## reaction Ni(Me-amd)2* → Ni(Me-amd)* + Me-amd* on Ni/Si-terminated NiSi(111) precovered with 2.6 H per nm², 1.54 nm² cell, Me-amd: N,N'-dimethylacetamidinate
harmonic transition-state theory on r2SCAN+rVV10//rev-vdW-DF2 results
remark: the same calculation in rev-vdW-DF2 missed its lab check on clean surfaces' barriers; the saddle has no imaginary mode on a rigid slab; may be too fast, as any rise to the separated fragments isn't counted
log10 of the forward rate coefficient in s⁻¹ at 200 °C: 8.8
log10 of the forward rate coefficient in s⁻¹ at 300 °C: 9.5
log10 of the forward rate coefficient in s⁻¹ at 400 °C: 10.0
log10(s_r) at 300 °C, with s_r the reactive sticking coefficient without blocking by the layer: 0.0

## the reaction N2H4* → 2 NH2* on Rh(111) precovered with 1.9 (Cp) per nm², 1.57 nm² cell
harmonic transition-state theory on r2SCAN+rVV10//rev-vdW-DF2 results
remark: the same calculation in rev-vdW-DF2 missed its lab check on clean surfaces' barriers; the slab's lower magnetic state isn't used
log10 of the forward rate coefficient in s⁻¹ at 200 °C: 8.0
log10 of the forward rate coefficient in s⁻¹ at 300 °C: 8.8
log10 of the forward rate coefficient in s⁻¹ at 400 °C: 9.3
log10 of the backward rate constant in site⁻¹ s⁻¹ at 300 °C and unit coverages: -4.0

## the reaction AlBr* → Al* + Br* on Al-terminated D023-ZrAl3(110)
harmonic transition-state theory on optB88-vdW//rev-vdW-DF2 results
remark: the same calculation in rev-vdW-DF2 missed its lab check on barriers
log10 of the forward rate coefficient in s⁻¹ at 200 °C: 10.0
log10 of the forward rate coefficient in s⁻¹ at 300 °C: 10.4
log10 of the forward rate coefficient in s⁻¹ at 400 °C: 10.7
log10 of the backward rate constant in site⁻¹ s⁻¹ at 300 °C and unit coverages: 7.2
log10 of the reaction probability per gas-surface collision at 300 °C: 0.0

## H abstraction from Si₂H₆* forming SiH₃SiH₂* and H* on Mo(110) functionalized with 2.3 acac per nm², 1.75 nm² cell, acac: acetylacetonate
harmonic transition-state theory on rev-vdW-DF2 results
remark: this method missed its lab check on clean surfaces' barriers; it may split as it lands; the layer has a lower arrangement that the search missed; further bonds break past the saddle
log10 of the forward rate coefficient in s⁻¹ at 200 °C: 13.0
log10 of the forward rate coefficient in s⁻¹ at 300 °C: 13.1
log10 of the forward rate coefficient in s⁻¹ at 400 °C: 13.1

## reaction Cu(cyclo[CCH2CH2CHCHCH2CH2CH])(hfac)* → Cu(hfac)* + cyclo[CCH2CH2CHCHCH2CH2CH]* on Al/Cu-terminated θ-CuAl2(101), hfac: hexafluoroacetylacetonate
harmonic transition-state theory on r2SCAN+rVV10//rev-vdW-DF2 results
remark: the same calculation in rev-vdW-DF2 missed its lab check on barriers; the saddle has no imaginary mode on a rigid slab; the barrier may be too low, as DFT didn't follow the whole path
log10 of the forward rate coefficient in s⁻¹ at 200 °C: 10.6
log10 of the forward rate coefficient in s⁻¹ at 300 °C: 11.0
log10 of the forward rate coefficient in s⁻¹ at 400 °C: 11.3
log10 of the backward rate constant in site⁻¹ s⁻¹ at 300 °C and unit coverages: 4.0

## the reaction CH3OH* → CH3* + OH* on Ir(111) precovered with 2.9 PF3 per nm², 1.03 nm² cell
harmonic transition-state theory on r2SCAN+rVV10//rev-vdW-DF2 results
remark: the same calculation in rev-vdW-DF2 missed its lab check on clean surfaces' barriers
log10 of the forward rate coefficient in s⁻¹ at 200 °C: -7.7
log10 of the forward rate coefficient in s⁻¹ at 300 °C: -4.0
log10 of the forward rate coefficient in s⁻¹ at 400 °C: -1.4
log10 of the backward rate constant in site⁻¹ s⁻¹ at 300 °C and unit coverages: -5.8
log10(s_r) at 300 °C, with s_r the reactive sticking coefficient without blocking by the layer: -12.9

## the reaction Mo(N(CH3)2)4(NH3)* → Mo(N(CH3)2)3(NH3)* + N(CH3)2* on Mo/N-terminated β-Mo2N(001)
harmonic transition-state theory on optB88-vdW//rev-vdW-DF2 results
remark: the same calculation in rev-vdW-DF2 missed its lab check on barriers; only an estimate, as no saddle converged
log10 of the forward rate coefficient in s⁻¹ at 200 °C: 11.5
log10 of the forward rate coefficient in s⁻¹ at 300 °C: 11.7
log10 of the forward rate coefficient in s⁻¹ at 400 °C: 11.9
log10 of the backward rate constant in site⁻¹ s⁻¹ at 300 °C and unit coverages: -1.1

## reaction CHCHCHCHCHO* + O* → CHCHCHCHCO* + OH* on the Pt(111) surface
harmonic transition-state theory on r2SCAN+rVV10//rev-vdW-DF2 results
remark: the same calculation in rev-vdW-DF2 missed its lab check on barriers
log10 of the forward rate coefficient in s⁻¹ per surface site at 200 °C, for unit coverages of the reactants: -0.4
log10 of the forward rate coefficient in s⁻¹ per surface site at 300 °C, for unit coverages of the reactants: 2.0
log10 of the forward rate coefficient in s⁻¹ per surface site at 400 °C, for unit coverages of the reactants: 3.6
log10 of the backward rate constant in site⁻¹ s⁻¹ at 300 °C and unit coverages: -2.2